Simulation summary

[r2SCAN+rVV10] a-SiB:H (61 at.% Si, 33 at.% B and 6 at.% H, ρ = 2.066 g/cm³) (remark: a learned potential made the glass; this method failed its lab check; its conductivities tend to be low): diffuson thermal conductivity (Allen-Feldman) at room temperature = 0.622 W m-1 K-1, Dth at room temperature = 0.358 mm²/s